{"formula": "Al at the Σ9 (114)[1-10] symmetric tilt grain boundary in fcc Ir", "case": "substituting on the most open Ir site, one solute atom per 1.25 nm²", "xc": "DFT-r2SCAN", "remark": "this method missed its lab check", "E_seg relative to a substitutional site in bulk Ir (negative if bound) [eV]": -0.26}